Relaxed structures from a DFT study of these cases:
- HfCl4 adsorbed on a full inhibitor layer of isopropanol (bound by iPrOH → C3H7O* + ½ H2; 3.4 per nm²) on bare Cu(111)
- the reaction HfCl4 → HfCl3* + Cl* at a full inhibitor layer of isopropanol (bound by iPrOH → C3H7O* + ½ H2; 3.4 per nm²) on bare Cu(111)
- the reaction [C3H7O]* + HfCl4 → Cl* + [C3H7O]HfCl3 at a full inhibitor layer of isopropanol (bound by iPrOH → C3H7O* + ½ H2; 3.4 per nm²) on bare Cu(111)
- HfCl4 adsorbed on a full inhibitor layer of isopropanol (bound by iPrOH → C3H7O* + ½ H2; 3.4 per nm²), less one molecule per cell, on bare Cu(111)
- the reaction HfCl4 → HfCl3* + Cl* at a full inhibitor layer of isopropanol (bound by iPrOH → C3H7O* + ½ H2; 3.4 per nm²), less one molecule per cell, on bare Cu(111)

They can include metastable forms and reference structures, such as a clean host or a free molecule. Learned potentials proposed many of the starting structures, and made any amorphous part.

A slab (C15Cl4Cu108H35HfO5), relaxed in r2SCAN+rVV10 with the first 54 atoms held:
168
Lattice="13.0813 0 0 -6.5407 11.3288 0 0 0 27.5" pbc="T T F"
Cu 2.907 0 6
Cu 7.267 0 6
Cu 11.628 0 6
Cu 0.727 1.259 6
Cu 5.087 1.259 6
Cu 9.448 1.259 6
Cu -1.454 2.518 6
Cu 2.907 2.518 6
Cu 7.267 2.518 6
Cu 0.727 3.776 6
Cu 5.087 3.776 6
Cu 9.448 3.776 6
Cu -1.454 5.035 6
Cu 2.907 5.035 6
Cu 7.267 5.035 6
Cu -3.634 6.294 6
Cu 0.727 6.294 6
Cu 5.087 6.294 6
Cu -1.454 7.553 6
Cu 2.907 7.553 6
Cu 7.267 7.553 6
Cu -3.634 8.811 6
Cu 0.727 8.811 6
Cu 5.087 8.811 6
Cu -5.814 10.07 6
Cu -1.453 10.07 6
Cu 2.907 10.07 6
Cu 1.454 0 8.055
Cu 5.814 0 8.055
Cu 10.174 0 8.055
Cu -0.727 1.259 8.055
Cu 3.634 1.259 8.055
Cu 7.994 1.259 8.055
Cu 1.454 2.518 8.055
Cu 5.814 2.518 8.055
Cu 10.174 2.518 8.055
Cu -0.727 3.776 8.055
Cu 3.634 3.776 8.055
Cu 7.994 3.776 8.055
Cu -2.907 5.035 8.055
Cu 1.454 5.035 8.055
Cu 5.814 5.035 8.055
Cu -0.727 6.294 8.055
Cu 3.634 6.294 8.055
Cu 7.994 6.294 8.055
Cu -2.907 7.553 8.055
Cu 1.454 7.553 8.055
Cu 5.814 7.553 8.055
Cu -5.087 8.811 8.055
Cu -0.727 8.811 8.055
Cu 3.634 8.811 8.055
Cu -2.907 10.07 8.055
Cu 1.454 10.07 8.055
Cu 5.814 10.07 8.055
Cu 8.706 0.002 10.137
Cu 2.175 1.246 10.072
Cu 6.525 1.23 10.105
Cu 10.9 1.24 10.127
Cu -0.014 2.524 10.144
Cu 4.365 2.479 10.113
Cu 8.721 2.502 10.091
Cu 2.173 3.771 10.111
Cu 6.539 3.785 10.103
Cu 10.889 3.755 10.09
Cu 0.004 5.017 10.095
Cu 4.331 5.016 10.104
Cu 8.71 5.023 10.145
Cu -2.217 6.283 10.1
Cu 2.171 6.263 10.101
Cu 6.538 6.284 10.091
Cu -0.003 7.522 10.093
Cu 8.707 7.534 10.092
Cu 4.365 7.559 10.108
Cu -2.178 8.814 10.094
Cu 2.171 8.794 10.068
Cu 6.534 8.799 10.142
Cu -4.387 10.058 10.108
Cu -0.013 10.062 10.091
Cu 4.362 10.06 10.094
Cu -2.171 11.314 10.107
Cu 6.529 11.314 10.093
Cu 2.892 0.002 12.103
Cu 11.618 0.004 12.122
Cu 0.76 1.263 12.104
Cu 2.912 2.48 12.108
Cu 7.231 2.511 12.067
Cu 5.06 3.752 12.125
Cu 9.42 3.788 12.124
Cu -1.469 5.05 12.066
Cu 0.684 6.341 12.144
Cu 5.049 6.269 12.092
Cu -1.462 7.542 12.112
Cu 2.895 7.553 12.1
Cu 7.249 7.566 12.125
Cu -3.622 8.815 12.092
Cu 0.731 8.775 12.084
Cu 2.875 10.025 12.094
Cu 9.406 1.183 12.182
Cu 5.052 1.281 12.22
Cu -1.392 2.513 12.185
Cu 0.712 3.729 12.198
Cu 2.961 5.019 12.201
Cu 7.188 4.96 12.195
Cu -3.574 6.308 12.207
Cu 5.027 8.734 12.202
Cu -1.489 9.99 12.159
Cu -5.735 10.078 12.197
Cu 0.764 11.296 12.176
O 10.155 2.516 13.506
O 1.416 5.094 13.515
O 7.94 6.279 13.516
O 5.814 10.068 13.514
O -0.713 11.214 13.533
H -0.549 1.093 14.724
H 5.884 7.475 14.729
H 7.994 3.361 14.788
H 10.129 4.861 14.782
H 2.195 7.272 14.79
H -4.792 8.552 14.843
H -0.131 8.887 14.785
H 3.718 11.056 14.804
C 10.041 2.714 14.918
C 1.283 5.324 14.921
H 5.757 5.724 14.915
C 7.777 6.463 14.927
H -2.501 9.794 14.939
H 1.239 10.008 14.887
C 5.728 10.294 14.926
C -0.698 10.961 14.941
H 0.955 0.203 14.986
H 8.188 1.621 15.037
H -1.381 4.079 14.953
H 3.766 0.2 15.133
H 0.275 5.732 15.088
H -3.416 7.481 15.131
H 3.816 9.314 15.093
H 3.321 5.965 15.195
C -0.099 0.258 15.274
C 8.583 2.603 15.317
Cl 5.038 3.022 15.336
H 0.672 3.285 15.318
C 10.661 4.048 15.286
C 6.303 6.608 15.251
C 0.232 9.806 15.261
C 4.27 10.277 15.343
H 6.231 0.539 15.421
H 10.607 1.911 15.408
H 2.401 3.576 15.427
H 8.156 5.556 15.418
C 2.31 6.348 15.366
C 8.612 7.648 15.372
H 6.249 9.464 15.421
C -2.115 10.702 15.414
C 1.422 4.005 15.652
H -0.159 0.466 16.345
H 6.144 6.733 16.326
H 0.285 9.642 16.341
H 8.452 2.74 16.393
H 10.63 4.218 16.365
H 2.196 6.581 16.428
H 8.519 7.817 16.448
H 4.163 10.448 16.417
H -2.151 10.565 16.499
H 1.318 4.143 16.732
Hf 4.488 2.687 17.544
Cl 2.569 1.441 17.854
Cl 6.247 1.565 18.526
Cl 4.255 4.749 18.548

A slab (C15Cl4Cu108H35HfO5), relaxed in r2SCAN+rVV10 with the first 54 atoms held:
168
Lattice="13.0813 0 0 -6.5407 11.3288 0 0 0 27.5" pbc="T T F"
Cu 2.907 0 6
Cu 7.267 0 6
Cu 11.628 0 6
Cu 0.727 1.259 6
Cu 5.087 1.259 6
Cu 9.448 1.259 6
Cu -1.454 2.518 6
Cu 2.907 2.518 6
Cu 7.267 2.518 6
Cu 0.727 3.776 6
Cu 5.087 3.776 6
Cu 9.448 3.776 6
Cu -1.454 5.035 6
Cu 2.907 5.035 6
Cu 7.267 5.035 6
Cu -3.634 6.294 6
Cu 0.727 6.294 6
Cu 5.087 6.294 6
Cu -1.454 7.553 6
Cu 2.907 7.553 6
Cu 7.267 7.553 6
Cu -3.634 8.811 6
Cu 0.727 8.811 6
Cu 5.087 8.811 6
Cu -5.814 10.07 6
Cu -1.453 10.07 6
Cu 2.907 10.07 6
Cu 1.454 0 8.055
Cu 5.814 0 8.055
Cu 10.174 0 8.055
Cu -0.727 1.259 8.055
Cu 3.634 1.259 8.055
Cu 7.994 1.259 8.055
Cu 1.454 2.518 8.055
Cu 5.814 2.518 8.055
Cu 10.174 2.518 8.055
Cu -0.727 3.776 8.055
Cu 3.634 3.776 8.055
Cu 7.994 3.776 8.055
Cu -2.907 5.035 8.055
Cu 1.454 5.035 8.055
Cu 5.814 5.035 8.055
Cu -0.727 6.294 8.055
Cu 3.634 6.294 8.055
Cu 7.994 6.294 8.055
Cu -2.907 7.553 8.055
Cu 1.454 7.553 8.055
Cu 5.814 7.553 8.055
Cu -5.087 8.811 8.055
Cu -0.727 8.811 8.055
Cu 3.634 8.811 8.055
Cu -2.907 10.07 8.055
Cu 1.454 10.07 8.055
Cu 5.814 10.07 8.055
Cu 8.704 0.005 10.138
Cu 2.177 1.249 10.067
Cu 6.528 1.233 10.101
Cu 10.899 1.241 10.124
Cu -0.015 2.526 10.136
Cu 4.367 2.481 10.108
Cu 8.722 2.505 10.09
Cu 2.174 3.772 10.101
Cu 6.541 3.787 10.1
Cu 10.889 3.757 10.088
Cu 0.005 5.022 10.092
Cu 4.331 5.018 10.1
Cu 8.712 5.023 10.143
Cu -2.215 6.285 10.097
Cu 2.171 6.265 10.102
Cu 6.539 6.284 10.086
Cu 0.002 7.522 10.094
Cu 8.709 7.535 10.086
Cu 4.365 7.562 10.106
Cu -2.175 8.816 10.09
Cu 2.172 8.796 10.066
Cu 6.534 8.801 10.135
Cu -4.387 10.06 10.103
Cu -0.011 10.063 10.091
Cu 4.36 10.062 10.091
Cu -2.169 11.315 10.1
Cu 6.528 11.315 10.088
Cu 2.893 0.003 12.094
Cu 11.616 0.003 12.12
Cu 0.76 1.26 12.091
Cu 2.913 2.483 12.101
Cu 7.233 2.512 12.068
Cu 5.063 3.756 12.122
Cu 9.421 3.789 12.13
Cu -1.465 5.051 12.063
Cu 5.05 6.27 12.085
Cu -1.458 7.544 12.109
Cu 2.895 7.554 12.099
Cu 7.248 7.57 12.111
Cu -3.622 8.814 12.085
Cu 0.732 8.777 12.087
Cu 2.874 10.026 12.096
Cu 9.406 1.184 12.181
Cu 5.048 1.295 12.209
Cu -1.391 2.51 12.177
Cu 0.711 3.724 12.177
Cu 2.964 5.016 12.198
Cu 7.191 4.962 12.192
Cu -3.567 6.307 12.202
Cu 0.685 6.345 12.163
Cu 5.027 8.738 12.198
Cu -1.492 9.99 12.158
Cu -5.733 10.077 12.189
Cu 0.762 11.296 12.183
O 10.168 2.514 13.504
O 1.421 5.056 13.499
O 7.946 6.292 13.498
O 5.826 10.073 13.51
O -0.752 11.25 13.511
H -0.54 1.101 14.704
H 5.952 7.594 14.659
H 10.074 4.815 14.823
H 3.746 11.032 14.843
H 0.981 0.232 14.93
C 10.08 2.666 14.922
H 8.01 3.248 14.892
C 1.324 5.153 14.925
H 5.718 5.859 14.857
C 7.776 6.481 14.907
H -4.71 8.546 14.854
H -0.436 8.951 14.883
H -2.718 10.102 14.934
C 5.771 10.302 14.922
C -0.801 11.074 14.932
H 3.738 0.54 15.039
H 8.271 1.5 15.006
H -1.401 4.1 14.993
H 2.251 7.096 14.96
H 1.034 9.939 14.963
H 0.667 3.111 15.125
H -3.374 7.417 15.121
H 3.88 9.293 15.132
C -0.065 0.276 15.246
H 2.414 3.33 15.249
H 0.328 5.562 15.151
H 3.375 5.744 15.179
C 6.307 6.712 15.201
C 8.638 2.474 15.346
C 10.64 4.018 15.316
C 0.005 9.851 15.326
H 6.202 0.636 15.376
H 10.692 1.878 15.378
H 8.097 5.554 15.401
C 2.378 6.117 15.432
C 8.662 7.622 15.368
H 6.316 9.484 15.409
C 4.323 10.264 15.371
C -2.249 10.987 15.375
Cl 5.185 3.239 15.484
C 1.448 3.764 15.52
H -0.1 0.491 16.318
H 6.13 6.86 16.27
H 8.546 2.526 16.436
H 10.594 4.169 16.398
H 8.576 7.776 16.447
H 0.025 9.735 16.413
H 4.236 10.434 16.447
H 2.31 6.237 16.516
H -2.322 10.916 16.464
H 1.366 3.794 16.61
Hf 5.634 3.316 17.735
Cl 7.357 4.774 18.218
Cl 6.19 1.2 18.462
Cl 3.73 4.029 18.816

A slab (C15Cu108H35O5), relaxed in r2SCAN+rVV10 with the first 54 atoms held:
163
Lattice="13.0813 0 0 -6.5407 11.3288 0 0 0 25" pbc="T T F"
Cu 2.907 0 6
Cu 7.267 0 6
Cu 11.628 0 6
Cu 0.727 1.259 6
Cu 5.087 1.259 6
Cu 9.448 1.259 6
Cu -1.454 2.518 6
Cu 2.907 2.518 6
Cu 7.267 2.518 6
Cu 0.727 3.776 6
Cu 5.087 3.776 6
Cu 9.448 3.776 6
Cu -1.454 5.035 6
Cu 2.907 5.035 6
Cu 7.267 5.035 6
Cu -3.634 6.294 6
Cu 0.727 6.294 6
Cu 5.087 6.294 6
Cu -1.454 7.553 6
Cu 2.907 7.553 6
Cu 7.267 7.553 6
Cu -3.634 8.811 6
Cu 0.727 8.811 6
Cu 5.087 8.811 6
Cu -5.814 10.07 6
Cu -1.453 10.07 6
Cu 2.907 10.07 6
Cu 1.454 0 8.056
Cu 5.814 0 8.056
Cu 10.174 0 8.056
Cu -0.727 1.259 8.056
Cu 3.634 1.259 8.056
Cu 7.994 1.259 8.056
Cu 1.454 2.518 8.056
Cu 5.814 2.518 8.056
Cu 10.174 2.518 8.056
Cu -0.727 3.776 8.056
Cu 3.634 3.776 8.056
Cu 7.994 3.776 8.056
Cu -2.907 5.035 8.056
Cu 1.454 5.035 8.056
Cu 5.814 5.035 8.056
Cu -0.727 6.294 8.056
Cu 3.634 6.294 8.056
Cu 7.994 6.294 8.056
Cu -2.907 7.553 8.056
Cu 1.454 7.553 8.056
Cu 5.814 7.553 8.056
Cu -5.087 8.811 8.056
Cu -0.727 8.811 8.056
Cu 3.634 8.811 8.056
Cu -2.907 10.07 8.056
Cu 1.454 10.07 8.056
Cu 5.814 10.07 8.056
Cu 8.702 0.002 10.135
Cu 2.175 1.246 10.068
Cu 6.528 1.232 10.096
Cu 10.898 1.238 10.124
Cu -0.016 2.523 10.137
Cu 4.364 2.484 10.1
Cu 8.721 2.503 10.089
Cu 2.171 3.77 10.096
Cu 6.541 3.786 10.098
Cu 10.89 3.755 10.089
Cu 0.006 5.02 10.097
Cu 4.332 5.019 10.093
Cu 8.712 5.021 10.14
Cu -2.213 6.283 10.097
Cu 2.167 6.264 10.1
Cu 6.54 6.283 10.088
Cu 0.001 7.519 10.098
Cu 8.707 7.533 10.088
Cu 4.363 7.558 10.104
Cu -2.175 8.815 10.095
Cu 2.169 8.794 10.066
Cu 6.534 8.797 10.137
Cu -4.388 10.057 10.103
Cu -0.014 10.06 10.094
Cu 4.358 10.059 10.092
Cu -2.171 11.312 10.099
Cu 6.526 11.311 10.089
Cu 2.887 -0.001 12.093
Cu 11.613 0 12.122
Cu 0.756 1.254 12.096
Cu 2.908 2.482 12.096
Cu 7.232 2.512 12.066
Cu 5.064 3.758 12.116
Cu 9.425 3.787 12.126
Cu -1.462 5.048 12.066
Cu 5.052 6.267 12.085
Cu -1.456 7.544 12.114
Cu 2.89 7.551 12.095
Cu 7.247 7.563 12.125
Cu -3.623 8.812 12.086
Cu 0.727 8.776 12.093
Cu 2.866 10.023 12.094
Cu 9.399 1.178 12.177
Cu 5.041 1.306 12.181
Cu -1.391 2.505 12.181
Cu 0.712 3.718 12.182
Cu 2.966 5.015 12.173
Cu 7.193 4.958 12.192
Cu -3.564 6.305 12.193
Cu 0.684 6.341 12.18
Cu 5.022 8.727 12.193
Cu -1.494 9.99 12.174
Cu -5.739 10.072 12.194
Cu 0.754 11.296 12.184
O 10.155 2.502 13.498
O 1.461 5.042 13.5
O 7.973 6.279 13.502
O 5.797 10.048 13.504
O -0.781 11.305 13.5
H -0.544 1.019 14.806
H 8.058 3.453 14.819
H -2.709 4.787 14.826
H 5.879 7.242 14.813
H -4.902 8.572 14.819
H 3.697 11.014 14.802
H 3.632 0.616 14.933
C 10.06 2.655 14.916
C 1.521 5.092 14.929
C 7.876 6.442 14.919
H 1.986 7.196 14.933
C 5.695 10.218 14.92
C -0.862 11.268 14.928
H 0.941 0.089 15.033
H 8.142 1.698 15.004
H -1.233 3.836 15.022
H 5.949 5.489 15.026
H 3.403 6.133 14.989
H -3.418 7.637 15.027
H 3.767 9.263 15.028
H -2.719 10.182 14.972
H 1.406 2.945 15.098
H 3.054 3.592 15.074
H -0.354 9.183 15.057
H 1.043 10.27 15.097
C 12.97 0.155 15.323
H 6.064 0.901 15.294
C 8.598 2.64 15.317
C 10.801 3.912 15.326
H 0.494 5.252 15.286
C 6.414 6.433 15.323
C 8.613 7.703 15.326
C 4.231 10.21 15.319
C -2.312 11.126 15.349
H 10.557 1.791 15.373
C 2.039 3.765 15.449
H 8.374 5.58 15.382
C 2.38 6.267 15.355
H 6.192 9.36 15.389
C 0.013 10.14 15.442
H -0.17 0.322 16.401
H 8.48 2.746 16.399
H -2.323 4.066 16.408
H 2.405 6.359 16.444
H 6.299 6.559 16.402
H -4.518 7.863 16.406
H 4.113 10.343 16.398
H -2.407 11.142 16.437
H 2.061 3.752 16.541
H 0.009 10.105 16.535

A slab (C15Cl4Cu108H35HfO5), relaxed in r2SCAN+rVV10 with the first 54 atoms held:
168
Lattice="13.0813 0 0 -6.5407 11.3288 0 0 0 27.5" pbc="T T F"
Cu 2.907 0 6
Cu 7.267 0 6
Cu 11.628 0 6
Cu 0.727 1.259 6
Cu 5.087 1.259 6
Cu 9.448 1.259 6
Cu -1.454 2.518 6
Cu 2.907 2.518 6
Cu 7.267 2.518 6
Cu 0.727 3.776 6
Cu 5.087 3.776 6
Cu 9.448 3.776 6
Cu -1.454 5.035 6
Cu 2.907 5.035 6
Cu 7.267 5.035 6
Cu -3.634 6.294 6
Cu 0.727 6.294 6
Cu 5.087 6.294 6
Cu -1.454 7.553 6
Cu 2.907 7.553 6
Cu 7.267 7.553 6
Cu -3.634 8.811 6
Cu 0.727 8.811 6
Cu 5.087 8.811 6
Cu -5.814 10.07 6
Cu -1.453 10.07 6
Cu 2.907 10.07 6
Cu 1.454 0 8.055
Cu 5.814 0 8.055
Cu 10.174 0 8.055
Cu -0.727 1.259 8.055
Cu 3.634 1.259 8.055
Cu 7.994 1.259 8.055
Cu 1.454 2.518 8.055
Cu 5.814 2.518 8.055
Cu 10.174 2.518 8.055
Cu -0.727 3.776 8.055
Cu 3.634 3.776 8.055
Cu 7.994 3.776 8.055
Cu -2.907 5.035 8.055
Cu 1.454 5.035 8.055
Cu 5.814 5.035 8.055
Cu -0.727 6.294 8.055
Cu 3.634 6.294 8.055
Cu 7.994 6.294 8.055
Cu -2.907 7.553 8.055
Cu 1.454 7.553 8.055
Cu 5.814 7.553 8.055
Cu -5.087 8.811 8.055
Cu -0.727 8.811 8.055
Cu 3.634 8.811 8.055
Cu -2.907 10.07 8.055
Cu 1.454 10.07 8.055
Cu 5.814 10.07 8.055
Cu 8.709 0.004 10.139
Cu 6.541 1.244 10.112
Cu 10.902 1.237 10.12
Cu 2.181 1.253 10.077
Cu -0.014 2.519 10.126
Cu 4.365 2.506 10.115
Cu 8.721 2.512 10.113
Cu 2.153 3.75 10.051
Cu 6.528 3.766 10.091
Cu 10.888 3.761 10.088
Cu 0.005 5.015 10.11
Cu 4.371 5.028 10.088
Cu 8.716 5.025 10.146
Cu -2.204 6.284 10.098
Cu 2.172 6.289 10.057
Cu 6.52 6.288 10.144
Cu -0.004 7.533 10.084
Cu 4.353 7.544 10.126
Cu 8.709 7.539 10.096
Cu -2.185 8.812 10.132
Cu 2.175 8.796 10.081
Cu 6.537 8.796 10.117
Cu -4.372 10.044 10.115
Cu -0.005 10.061 10.103
Cu 4.362 10.062 10.089
Cu -2.164 11.315 10.085
Cu 6.531 11.314 10.1
Cu 2.859 5.016 12.014
Cu 2.897 0.012 12.075
Cu 0.756 1.266 12.095
Cu 5.016 1.301 12.128
Cu -1.398 2.525 12.131
Cu 2.894 2.537 12.119
Cu 7.266 2.491 12.096
Cu 7.244 5.027 12.138
Cu -1.429 5.058 12.097
Cu -1.405 7.524 12.109
Cu 2.849 7.526 12.131
Cu 0.733 8.756 12.117
Cu 5.027 8.758 12.134
Cu 2.874 10.015 12.099
Cu 11.613 0.014 12.152
Cu 9.424 1.174 12.183
Cu 0.729 3.795 12.217
Cu 5.004 3.785 12.186
Cu 9.454 3.832 12.173
Cu -3.589 6.278 12.192
Cu 0.739 6.27 12.176
Cu 5.018 6.282 12.2
Cu 7.215 7.522 12.159
Cu -3.604 8.835 12.167
Cu -1.467 10 12.184
Cu -5.742 10.093 12.154
Cu 0.777 11.284 12.195
O 5.767 0.056 13.468
O 10.198 2.491 13.477
O 8.697 7.582 13.532
O 5.838 10.012 13.467
Cl 6.626 3.698 13.985
Cl 1.062 2.772 14.499
Hf 2.649 4.717 14.63
Cl 4.415 6.483 14.587
H -2.142 8.238 14.732
H 3.592 0.831 14.789
C 5.645 0.173 14.897
C 10.425 2.413 14.897
H -1.401 4.173 14.923
H 3.766 9.25 14.866
C 5.84 9.809 14.891
H 11.276 1.734 15.037
H -2.397 6.514 15.011
C -4.21 7.678 14.956
H -2.744 10.405 14.981
H 8.851 0.954 15.064
H 6.194 8.784 15.056
H -5.312 10.764 15.062
H 6.011 1.173 15.163
H 9.953 4.465 15.232
H -4.532 8.686 15.246
H 1.006 10.536 15.213
H 4.063 10.955 15.25
C 4.184 0.055 15.282
H 8.296 5.642 15.346
C -2.741 7.513 15.29
H -0.382 9.446 15.274
C 10.786 3.784 15.418
H 6.953 6.773 15.387
C 4.423 9.937 15.404
H -0.135 0.48 15.455
O 1.408 5.812 15.488
C -0.03 10.445 15.546
C 6.789 10.791 15.543
C 9.2 1.847 15.587
H 8.389 2.575 15.594
C 8.004 6.649 15.648
H -0.118 7.083 15.864
H 2.004 8.343 15.892
Cl 3.873 3.521 16.266
H 4.052 0.172 16.36
C 0.747 6.674 16.398
H -2.564 7.662 16.359
H -2.113 3.749 16.495
H 4.368 9.702 16.47
H 9.437 1.573 16.619
H -0.055 10.54 16.634
H 6.914 10.561 16.604
H 8.105 6.73 16.733
C 1.694 7.793 16.779
H -0.355 5.039 17.271
H 2.584 7.381 17.261
H 1.209 8.486 17.469
C 0.282 5.863 17.592
H 1.145 5.449 18.119
H -0.279 6.494 18.283

A slab (C15Cl4Cu108H35HfO5), relaxed in r2SCAN+rVV10 with the first 54 atoms held:
168
Lattice="13.0813 0 0 -6.5407 11.3288 0 0 0 27.5" pbc="T T F"
Cu 2.907 0 6
Cu 7.267 0 6
Cu 11.628 0 6
Cu 0.727 1.259 6
Cu 5.087 1.259 6
Cu 9.448 1.259 6
Cu -1.454 2.518 6
Cu 2.907 2.518 6
Cu 7.267 2.518 6
Cu 0.727 3.776 6
Cu 5.087 3.776 6
Cu 9.448 3.776 6
Cu -1.454 5.035 6
Cu 2.907 5.035 6
Cu 7.267 5.035 6
Cu -3.634 6.294 6
Cu 0.727 6.294 6
Cu 5.087 6.294 6
Cu -1.454 7.553 6
Cu 2.907 7.553 6
Cu 7.267 7.553 6
Cu -3.634 8.811 6
Cu 0.727 8.811 6
Cu 5.087 8.811 6
Cu -5.814 10.07 6
Cu -1.453 10.07 6
Cu 2.907 10.07 6
Cu 1.454 0 8.055
Cu 5.814 0 8.055
Cu 10.174 0 8.055
Cu -0.727 1.259 8.055
Cu 3.634 1.259 8.055
Cu 7.994 1.259 8.055
Cu 1.454 2.518 8.055
Cu 5.814 2.518 8.055
Cu 10.174 2.518 8.055
Cu -0.727 3.776 8.055
Cu 3.634 3.776 8.055
Cu 7.994 3.776 8.055
Cu -2.907 5.035 8.055
Cu 1.454 5.035 8.055
Cu 5.814 5.035 8.055
Cu -0.727 6.294 8.055
Cu 3.634 6.294 8.055
Cu 7.994 6.294 8.055
Cu -2.907 7.553 8.055
Cu 1.454 7.553 8.055
Cu 5.814 7.553 8.055
Cu -5.087 8.811 8.055
Cu -0.727 8.811 8.055
Cu 3.634 8.811 8.055
Cu -2.907 10.07 8.055
Cu 1.454 10.07 8.055
Cu 5.814 10.07 8.055
Cu 2.179 1.246 10.071
Cu 6.538 1.239 10.109
Cu 10.899 1.233 10.118
Cu -0.017 2.516 10.126
Cu 4.363 2.502 10.11
Cu 8.717 2.506 10.11
Cu 2.148 3.745 10.054
Cu 6.526 3.762 10.087
Cu 10.886 3.755 10.086
Cu 0.005 5.008 10.109
Cu 4.367 5.022 10.086
Cu 8.714 5.021 10.142
Cu -2.207 6.278 10.096
Cu 2.17 6.284 10.055
Cu 6.518 6.285 10.137
Cu -0.007 7.527 10.08
Cu 4.349 7.54 10.122
Cu 8.709 7.534 10.094
Cu -2.187 8.808 10.129
Cu 2.173 8.789 10.081
Cu 6.534 8.791 10.114
Cu -4.373 10.039 10.112
Cu -0.008 10.055 10.099
Cu 4.36 10.056 10.087
Cu -2.166 11.31 10.085
Cu 2.167 11.327 10.131
Cu 6.527 11.306 10.091
Cu 2.855 5.01 12.011
Cu 2.892 0.01 12.077
Cu 11.611 0.01 12.147
Cu 0.754 1.258 12.081
Cu 5.012 1.298 12.127
Cu -1.398 2.517 12.135
Cu 2.887 2.526 12.11
Cu 7.26 2.492 12.095
Cu 7.242 5.025 12.131
Cu -1.433 5.052 12.089
Cu -1.408 7.519 12.105
Cu 2.845 7.518 12.137
Cu 0.729 8.751 12.111
Cu 5.024 8.752 12.133
Cu 2.871 10.009 12.092
Cu -5.745 10.088 12.147
Cu 9.42 1.167 12.178
Cu 0.73 3.782 12.235
Cu 5.001 3.781 12.179
Cu 9.449 3.823 12.165
Cu -3.59 6.272 12.194
Cu 0.735 6.266 12.166
Cu 5.019 6.277 12.189
Cu 7.216 7.52 12.153
Cu -3.606 8.83 12.163
Cu -1.47 9.997 12.185
Cu 0.775 11.281 12.183
O 5.778 0.059 13.464
O 10.187 2.482 13.474
O 8.694 7.577 13.531
O 5.835 10.01 13.46
Cl 6.607 3.721 13.985
Cl 0.93 2.998 14.57
Hf 2.579 4.873 14.635
Cl 4.416 6.576 14.557
H -2.155 8.254 14.733
H 3.669 0.902 14.846
C 5.699 0.173 14.895
C 10.364 2.45 14.901
H -1.555 4.268 14.931
H 3.774 9.312 14.913
C 5.849 9.874 14.89
H 8.851 0.924 15.039
C -4.23 7.726 14.952
H -2.724 10.468 15.021
H -5.298 10.826 15.008
H 11.245 1.824 15.092
H 9.775 4.483 15.126
H -2.428 6.546 15.083
H 6.205 8.86 15.102
H 1.037 10.475 15.149
H 6.105 1.159 15.154
H -4.541 8.75 15.197
H -0.383 9.431 15.236
H 4.075 11.035 15.196
C 4.246 0.102 15.318
H -0.115 0.574 15.323
C -2.768 7.558 15.313
C 10.626 3.854 15.391
H 8.24 5.716 15.433
H 6.916 6.866 15.386
C 4.436 10.028 15.407
H 8.306 2.527 15.542
O 1.399 6.03 15.499
C 0.008 10.414 15.513
C -6.281 10.89 15.483
C 9.147 1.835 15.564
C 7.959 6.741 15.675
H -0.071 7.343 15.939
H 2.122 8.449 16.247
Cl 3.803 3.66 16.255
H 4.147 0.214 16.4
H -2.604 7.752 16.377
H 10.745 3.871 16.477
C 0.732 6.819 16.469
H 4.389 9.856 16.485
H 9.366 1.58 16.604
H 0.017 10.495 16.602
H -6.16 10.732 16.557
H 8.037 6.875 16.757
C 1.716 7.821 17.039
H -0.528 5.178 17.067
C 0.142 5.905 17.525
H 2.543 7.296 17.524
H 1.225 8.46 17.775
H 0.939 5.365 18.041
H -0.42 6.485 18.26
